Computed values

r²SCAN+rVV10 run on polar o-ZrO2 with 6.25% of the cations replaced by Nd and 1.56% of the O sites left vacant as compensation, (111) film at +2% biaxial strain, one quasi-random Zr30Nd2O63 cell, single domain, axis 1 the long one and 3 along the polarization as counted from fluorite (remark: not checked against measurements) finished: C44 = 74 GPa, C55 = 55 GPa, C66 = 87 GPa